Simulation summary

formula & space group & case & functional & remark & result \\
\hline
the reaction SiI3N(C(CH3)(NCH(CH3)2))(CH(CH3)2)* → SiI2N(C(CH3)(NCH(CH3)2))(CH(CH3)2)* + I* on Si-terminated CoSi2(111) & - & - & r2SCAN+rVV10//rev-vdW-DF2 & the same calculation in rev-vdW-DF2 missed its lab check & energy of the transition state relative to the gas-phase reactant -0.11 eV \\
a-InGaZnO4 (low density, 5.53 g/cc) & - & O atom (bonded to 3 In and 1 Zn; 2.84 Å from the defect) at interstitial H (charge -1; as H on metal; nearest metals Zn at 1.7 Å, In at 1.9 Å, Zn at 2.9 Å, In at 2.9 Å and In at 3.4 Å) & r2SCAN meta-GGA & such values missed their lab check; a learned potential made the glass; usually not the lowest form at this charge; the sign means little, as η is near 1 & quadrupole coupling C_Q of ¹⁷O 1.97 MHz; field-gradient asymmetry η 0.99 \\
the reaction CH3CH(CH3)NCCH2* → CH3C(CH3)NCCH2* + H* on Si-terminated NiSi2(111) & - & - & r2SCAN+rVV10//rev-vdW-DF2 & the same calculation in rev-vdW-DF2 missed its lab check & activation barrier from the adsorbed reactant 0.91 eV; energy of the transition state relative to the gas-phase reactant -1.56 eV \\
amorphous SiCN:H with a hydrogen content of 39 at.% (simulation cell Si36N22C28H54) & - & reaction Si-CH3 + CH3OH → Si-OCH3 + CH4 of one molecule with one Si-CH3 bond, one bond selected for low E_TS, r = 1.87 Å, θ(Si–C–X) = 109°/110°/114°, nearest neighbors of attacked Si: 2 N and 2 C, of leaving C: 3 H and 1 Si & r2SCAN on r2SCAN+rVV10 geometries & the same calculation in r2SCAN+rVV10 missed its lab check on reaction energies; the glass is a bond-switching model & reaction energy (from the free gas and the empty glass, with the by-product removed to the gas, negative if favourable) -1.47 eV \\
Ti_Zn at the 180° domain wall parallel to (21-30) in hexagonal wurtzite ZnO & - & stepped IDB* (a kink each 2½ cells), propagating through movement of those kinks, net defect charge +2, one defect in each 89 Å² of wall & r2SCAN on r2SCAN+rVV10 geometries & not checked against measurements; uncorrected for its images' field, which can attract the wall & barrier for the wall to step through the defect (easier direction) 0.202 eV; barrier for the wall to step through the defect (harder direction) 0.208 eV; highest overall climb for the wall to pass the defect (easier direction) 0.630 eV; highest overall climb for the wall to pass the defect (harder direction) 0.631 eV \\
MgF2 & P42/mnm & cleavage on the (001) plane, rutile-type structure, cut between atomic planes 1.52 Å apart, with Mg and F outermost on both sides & r2SCAN meta-GGA & - & rigid separation energy (at a rigid opening of 1.05 Å) 1.805 J/m²; rigid separation energy (at a rigid opening of 1.4 Å) 2.233 J/m²; rigid separation energy (at a rigid opening of 1.9 Å) 2.596 J/m²; rigid separation energy (at a rigid opening of 2.6 Å) 2.827 J/m²; rigid separation energy (at a rigid opening of 3.6 Å) 2.931 J/m²; rigid separation energy (rigidly separated, far apart) 2.968 J/m² \\
amorphous In-Ga-Zn oxide (In:Ga:Zn = 5:1:6) & - & O atom (bonded to 3 In and 1 Zn; 2.93 Å from the defect) at interstitial H (charge -1; as H on metal; nearest metals Zn at 1.7 Å, Zn at 1.8 Å, In at 2.6 Å, In at 2.9 Å and Ga at 3.0 Å) & r2SCAN meta-GGA & not checked against measurements; a learned potential made the glass; usually not the lowest form at this charge; without the cell's charged background, about 0.2 eV higher per unit of positive charge; with the core hole its sign may differ & initial-state O 1s binding-energy shift (relative to its element's mean in the defect-free film) -0.34 eV; initial-state O 1s binding-energy shift (relative to the same atom without the defect) 0.14 eV \\
ZnO & - & Fe_Zn defect, minimum-energy configuration at every charge state & HSE06 hybrid DFT & not checked against measurements & relaxation volume (charge +1, Fermi level at the valence band top) 2.0 Å³; relaxation volume (charge +1, Fermi level at the conduction band bottom) 4.5 Å³; slope of the formation energy with tensile biaxial strain in the (001) plane (charge +1, Fermi level at the valence band top) -36 meV/%; slope of the formation energy with tensile strain under uniaxial stress along [100] (charge +1, Fermi level at the valence band top) -10 meV/% \\
TiCr2 & Fd-3m & - & r2SCAN meta-GGA & not checked against measurements & Fermi surface area summed over both spins 23.1 Å⁻²; mean Fermi velocity 4.73 ×10⁵ m/s; density of states at the Fermi level 0.457 states/(eV atom) \\
bare Cu(111) versus amorphous SiO2 with 4.1 OH per nm² & - & initial uptake of (cyclopentadienyl)tris(dimethylamido)hafnium after the inhibitor benzotriazole (100 Pa; a full layer wherever it stays), precursor at 10 Pa & transition-state theory on rev-vdW-DF2//r2SCAN+rVV10 (no better than guessing on published processes) & this method missed its lab check on sticking probabilities; first steps on ideal surfaces, not a film's selectivity; one patch of a glass that a learned potential made; the slab has a lower form; this approach missed its lab check on selectivity; uptake on Cu(111) is rough; uptake on SiO2 is rough & log10 of the uptake rate on Cu(111) over that on SiO2 (150 °C) -43.3; log10 of the uptake rate on Cu(111) over that on SiO2 (250 °C) -35.4; log10 of the uptake rate on Cu(111) over that on SiO2 (350 °C) -30.1 \\
β-Ga2O3 & - & H_i–Li_Ga center, minimum-energy configuration at every charge state & r2SCAN meta-GGA & not checked against measurements & transition level above valence band (0/-1) 0.59 eV; pressure coefficient of the transition level's height above the valence band (0/-1) -5 meV/GPa; pressure coefficient of the transition level's depth below the conduction band (0/-1) 50 meV/GPa \\
bare TiN(100) & - & full inhibitor layer of benzenethiol (bound by PhSH → C6H5S* + ½ H2), 1.78 nm² cell, 2.8 molecules per nm² & RPBE//r2SCAN+rVV10 & r2SCAN+rVV10 missed its lab check on layers' densities and losses & mean reaction energy per molecule -0.24 eV; reaction energy of putting back the most weakly held molecule -0.13 eV \\
wurtzite GaN doped with 16.7% Nd on the cation sites & - & zero pressure, single Ga40Nd8N48 SQS realization, lowest switching path found with all atoms free to move independently, 48 f.u. & DFT-LDA & not checked against measurements & switching barrier 85.2 meV per formula unit \\
NbRh & P2/m, monoclinic & r2SCAN-relaxed structure, b < a < c & r2SCAN + spin-orbit coupling + Boltzmann transport with a constant relaxation time & the same calculation in r2SCAN missed its lab check on Hall coefficients for a constant mean free path; the lattice has imaginary phonons at 295 K in one or more functionals & ordinary weak-field Hall coefficient at 295 K (negative if electron-like) (averaged over directions) 1.28 ×10⁻¹⁰ m³/C \\
fluorine substituting for oxygen in amorphous indium zinc oxide with In:Zn = 1:1 & - & 3-site average, defect anion coordination 1 In + 2 Zn, E_F = E_C, chemical potentials from ½F2 and ½O2 & HSE06 hybrid DFT & a learned potential made the glass; not checked against measurements; some sites trap no further electrons & formation energy (charge +1) -1.16 eV \\
Zn guest atoms at the symmetric (11-23)[1-100] tilt boundary of hcp Ru & - & substitutional solute on the Ru site, 1.21 atoms nm⁻² & r2SCAN meta-GGA & - & shortest Zn-Ru distance 2.66 Å; Bader charge of the Zn solute 0.34 e; expansion normal to the boundary, relative to the clean one 0.00 Å \\
reaction Ru(dmbd)(CO)* → Ru(CO)* + dmbd* on Al-terminated RuAl(100) & - & dmbd: 2,3-dimethylbutadiene & harmonic transition-state theory on r2SCAN+rVV10//rev-vdW-DF2 & the same calculation in rev-vdW-DF2 missed its lab check on barriers; a much lower path may exist; only an estimate, as no saddle converged & log10 of the forward rate constant in s⁻¹ (200 °C) -5.8; log10 of the forward rate constant in s⁻¹ (300 °C) -2.4; log10 of the forward rate constant in s⁻¹ (400 °C) 0.0; log10 of the backward rate constant in s⁻¹ (300 °C, per site at unit coverages) 8.4 \\
clean molybdenum (110) surface & - & reaction PhCOOH → C7H5O2* + H* (by O-H scission; PhCOOH = benzoic acid), simulation cell cross-section 1.12 nm² & rev-vdW-DF2//r2SCAN+rVV10 & r2SCAN+rVV10 missed its lab check on barriers & activation barrier (from the adsorbed state) 0.61 eV; transition-state energy (relative to the separated reactants) -3.17 eV \\
gaseous ZnI2 & - & 10 Pa in 100 Pa of N2 & unimolecular rate theory on ωB97M(2)//PBE0-D3(BJ) & the same calculation in ωB97M-V missed its lab check on main-group rates & log10 of an upper bound on the total one-step unimolecular decomposition rate in s⁻¹ (100 °C) -32.0; log10 of an upper bound on the total one-step unimolecular decomposition rate in s⁻¹ (200 °C) -23.1; log10 of an upper bound on the total one-step unimolecular decomposition rate in s⁻¹ (300 °C) -17.3; log10 of an upper bound on the total one-step unimolecular decomposition rate in s⁻¹ (400 °C) -13.2 \\
Al3Sc & Pm-3m, cubic & Ru_Al defect & RPBE & not checked against measurements & formation energy relative to that of Ru's most stable site (extreme Al-rich limit, where a native defect costs no energy) 0.37 eV; formation energy relative to that of Ru's most stable site (extreme Sc-rich limit, where a native defect costs no energy) 0.00 eV; formation energy relative to that of Ru's most stable site (chemical potentials midway between their two extremes) 0.00 eV \\
bare Si(100) slab with p(2×2) dimer buckling & - & surface Si atom (bonded to 3 Si, and to Cl of the adsorbate; 0.3 Å below the adsorbate-free surface's top heavy atom; one of 2 alike) beside reacted PCl3 (split into P (on Si) and 3 × Cl (on Si)), coverage 0.85 × 10¹⁴ cm⁻² & PBEsol ΔSCF on r2SCAN+rVV10 geometries & its lab check passed, but had no case like this; other products may be lower & core-level Si 2p3/2 binding energy (from the vacuum level of the adsorbate-free surface, calibrated to one measured line) 105.11 eV; core-level Si 2p3/2 binding-energy shift (relative to the substrate's own line) 0.77 eV \\
amorphous indium zinc oxide with an atomic In:Zn ratio of 1:2 & - & Zn atom (bonded to 4 O; to 5 O without the defect; 2.10 Å from the defect) at an O vacancy (charge 0; the missing O was bonded to 2 In and 2 Zn; nearest metals In at 2.0 Å, Zn at 2.0 Å, Zn at 2.1 Å, In at 2.4 Å and Zn at 3.4 Å) & LAK on r2SCAN geometries & such values missed their lab check; a learned potential made the glass; it may ionize in a larger cell & quadrupole coupling C_Q of ⁶⁷Zn 28.7 MHz \\
a vacancy of O at the 180° domain wall on (010) in polar orthorhombic (Pca21) Hf0.5Zr0.5O2 & - & with the tetragonal pattern reversed and the polar layers in register, which is locally Pbca, cations ordered in planes that alternate along c, at +1% biaxial strain across the polar axis, charge +2, defect at (0.25, 0.75, 0.25) of the non-polar parent's cell, 3-fold O site, one defect per 53 Å² of wall & r2SCAN+rVV10 & not checked against measurements; uncorrected for its images' field, which can attract the wall & binding energy to the wall (positive if they attract) -0.001 eV; size of its energy difference between the two domains 0.000 eV \\
hcp Ru(0001) / 3.5 O atoms per nm² / fcc Rh(111) junction & - & bottom-to-top order, ≤0.3% strain, close-packed directions aligned & PBEsol + Landauer transport & the same calculation in r2SCAN missed its lab check on sharp joins of pure metals; an idealized interface; a lower structure may exist & specific resistance 0.416 fΩ m²; mean electron reflection probability (incident from the lower Ru) 37.6 %; mean electron reflection probability (incident from the upper Rh) 51.0 %; Landauer conductance per area 1.064 ×10¹⁵ S/m² \\